Calculated properties

EAM (force field) predicts that titanium aluminide in P-6m2 (+2% biaxial strain parallel to (0001)) has a volume of 17.0 Å³ per atom. LDA predicts that boron nitride in Fmm2 (remark: doubtful: it includes the strain energy of another functional's geometry) has an energy relative to the P63/mmc structure of 0.18 meV/atom. PW91 predicts that disilicon dinitride oxide in Cmc2$_{1}$ has a calculated smallest direct gap of 5.028 eV. LDA gives antifluorite K2O in Fm-3m (-0.8% uniaxial strain along [111]) (remark: without LO-TO splitting) a highest zone-center phonon of 245 cm⁻¹. PBEsol gives thallium(III) arsenate in I-4 (remark: doubtful: the cell is unstable against strain in DFT) an elastic constant C11 of -1.78 GPa, an elastic constant C12 of 50.38 GPa, an elastic constant C13 of 10.77 GPa, an elastic constant C33 of 9.11 GPa and an elastic constant C44 of 6.85 GPa. HSE06 predicts that Cu$_{2}$InScO$_{4}$ in P-3m1 has a calculated band gap of 2.19 eV. r²SCAN gives MoCrSi2 in P21 (-1.6% biaxial strain in the (001) plane) a density of states within about 0.2 eV of the Fermi level of 0.504 states/eV per atom and a spin polarisation near the Fermi level of 21.05 %. PBEsol predicts that ZrTaSi$_{4}$ in Amm2 has a volume of 15.5 Å³ per atom. PBE gives lutetium niobate in Cmmm a volume of 13.0 Å³ per atom. PBEsol gives HfZr2TiO8 in I-4 (+3% uniaxial strain along [001]) a lattice constant a of 4.987 Å, a lattice constant c of 10.67 Å, a density of 6.717 g/cm³, a mean distance to the nearest neighbour of 1.967 Å, a shortest distance from Hf to its first shell of neighbours of 2.024 Å and a longest distance from Hf to its first shell of neighbours of 2.024 Å. As measured, unstrained TiN (B1, Fm-3m) has a Debye temperature of 636 K (calorimetric, computed per mole of metal atoms, not per mole of all atoms, low-temperature specific heat). As measured, unstrained TiN (cubic, Fm-3m) has a Poisson's ratio of 0.19. PBE predicts that titanium nitride in Fm-3m (with the lattice vectors of ScN) has an elastic constant C44 of 129.6 GPa, a largest spin moment on one atom of 0.000 μB, a Poisson's ratio (Hill average) of 0.159, a longitudinal speed of sound in a polycrystal of 7.439 km/s, a transverse speed of sound in a polycrystal of 4.736 km/s and an elastic Debye temperature of 686.1 K. PBEsol gives CoCuAl$_{4}$ in P4/mmm (P = 2.5 GPa) a volume of 15.0 Å³ per atom. PBE predicts that ScBa$_{2}$NbO$_{6}$ in Amm2 has a density of 5.773 g/cm³, a mean distance to the nearest neighbour of 2.151 Å, a lattice constant a of 8.321 Å, a lattice constant b of 5.916 Å, a lattice constant c of 5.942 Å and a mean distance from the Ba site to its 3 nearest neighbours of 2.827 Å. PBEsol predicts that ordered Sr$_{0.5}$Ca$_{0.5}$Mg$_{2}$ in P6$_{3}$mc (-3% biaxial strain parallel to (0001)) has a volume of 27.9 Å³ per atom. PBEsol gives La$_{2}$ReO$_{5}$ in P4/n an elastic constant C33 of 161.0 GPa, an elastic constant C44 of 58.40 GPa, a Poisson's ratio (Hill average) of 0.311, a longitudinal speed of sound in a polycrystal of 5.148 km/s, a transverse speed of sound in a polycrystal of 2.698 km/s and an elastic Debye temperature of 369.9 K. MACE-MPA-0 (machine-learned potential) gives ordered Mg$_{0.4}$Zn$_{0.6}$Se in R3m a shear modulus (Hill average) of 21.51 GPa, a Young's modulus (Hill average) of 56.68 GPa, an elastic constant C11 of 83.39 GPa, an elastic constant C12 of 40.72 GPa, an elastic constant C13 of 30.45 GPa and an elastic constant C33 of 96.74 GPa. HSE06 gives Ge4SSeTe2 in Pm ((010) biaxial strain, ε = -1%) a calculated band gap of 0.34 eV. MACE-MPA-0+D3(BJ) (machine-learned potential) gives MoTeSe in R3m a volume of 22.1 Å³ per atom. r²SCAN predicts that Mg$_{2}$VMn$_{2}$O$_{8}$ in Pmn2$_{1}$ has a magnetic moment of 0.54 μB per atom. PBEsol gives CrFeCo4Ge2 in R-3m (+1% biaxial strain in the (0001) plane) a volume of 11.5 Å³ per atom. PBEsol predicts that a sheet of vanadium diselenide has a work function of 5.49 eV. MACE-MPA-0 (machine-learned potential) gives La$_{2}$CuTiO$_{6}$ in Fm-3m a bulk modulus of 183 GPa. PBE gives Nb$_{2}$S$_{5}$ in Pbam (P = 7.5 GPa) (remark: doubtful: it includes the strain energy of another functional's geometry) an enthalpy relative to the I4/mmm structure of -537.2 meV/atom. MS2 predicts that Hf2Nb3 in Fmmm (+1.5% biaxial strain in the (100) plane, other dimensions held) has a density of states within about 0.2 eV of the Fermi level of 1.593 states/eV per atom. r²SCAN gives Ag$_{2}$CuAl in P4/mmm (P = 16 GPa) a calculated band gap of 0.00 eV. r²SCAN gives a sheet of gallium(II) sulfide (with the lattice vectors of GaSe) a calculated smallest direct gap of 2.015 eV. PBE+U predicts that Y$_{2}$AuNiO$_{6}$ in P2$_{1}$/c has a magnetic moment of 0.10 μB per atom. PET-MAD-S 1.6 (machine-learned potential) predicts that Ga$_{2}$AlN$_{3}$ in Cc has a volume of 11.1 Å³ per atom. PBE gives NbSi$_{3}$C$_{2}$Ge$_{2}$ in P3m1 a volume of 14.5 Å³ per atom. PBE gives hcp iron a density of states within about 0.2 eV of the Fermi level of 1.235 states/eV per atom. PBE gives SnOS in P2$_{1}$3 (+1% strain applied along the [110] axis) an energy relative to the unstrained cell of 0.200 meV/atom and a uniaxial stress, positive in tension of 0.350 GPa. PET-MAD-S 1.6+D3(BJ) (machine-learned potential) gives Ga2TeSe in P-6m2 (at 2 GPa) a lowest optical phonon at the zone centre (negative if imaginary) of 26.58 cm⁻¹.